Computed values

(110) HfTiC₂ surface (P4/mmm, no. 123), 8.9-Å-thick slab by PBE → work function φ 4.10 eV
Ti₂TaVGe₂Si₆ (C2, no. 5) by PET-OMat-S (machine-learned potential) → ΔE_f -0.44 eV atom⁻¹
Pb₂SnTiO₆ (R3m, no. 160), Sb_Pb (site 2 of 2), site fraction 1/6 by PBEsol → calculated max. energy gap near E_F 2.337 eV, calculated highest occupied to lowest unoccupied eigenvalue gap 0.000 eV
YAuGe (Cmc2₁, no. 36), Hf_Y, site fraction 1/8 by r²SCAN → ΔE_sub 2.08 eV
ZrSn₂S₆, 2D sheet by PBEsol → calculated VBM–CBM gap 0.68 eV
Al₂TeSe (R3m, no. 160), 2D sheet, 1 monolayer by PBE+D3(BJ) (remark: doubtful) → IP 5.33 eV
(001) beta-quicksilver surface, 13.3-Å-thick slab by PET-OMAD-S (machine-learned potential) (remark: doubtful) → specific surface energy 0.36 J/m^2
CrN (P-6m2), (11-20) surface, 4.0 Å film by PBEsol (remark: doubtful) → specific surface energy 3.05 J/m^2
(101) LaMn₂Ge₂ surface (I4/mmm, no. 139), 7.6-Å-thick slab by MACE-MPA-0 (machine-learned potential) → specific surface energy 1.17 J/m^2
Y₂PdNiBi₂ (R3m, no. 160), Au_Ni, site fraction 1/4 by AM05 (remark: doubtful: it includes the strain energy of another functional's geometry) → ΔE_sub 0.09 eV
TaNb₃As₂P₂ (Pmm2, no. 25) by LDA (remark: doubtful: it includes the strain energy of another functional's geometry) → ΔE_f -0.89 eV atom⁻¹
ZnSiPAs, (11-20)-oriented film, roughly 8 angstroms thick, using the ordered phase's crystallographic axes by PBE → IP 4.96 eV
Al₂GeSiO₇ (Cm, no. 8) by HSE06@PBE → calculated VBM–CBM gap 5.57 eV
dibarium stannate, (001)-oriented film, around 13 angstroms thick, outermost barium swapped out for strontium by HSE06 → EA 1.39 eV
(100) In₄AlSb₅ surface (Imm2, no. 44), 6.9-Å-thick slab by PBEsol → EA 4.56 eV
In2SeS (P-6m2) by MACE-MPA-0+D3(BJ) (machine-learned potential) → stiffness matrix element C44 9.73 GPa